First-principles data

With HSE06, we obtain for RbAu3S2 [P-3m1] a computed E_gap of 2.35 eV.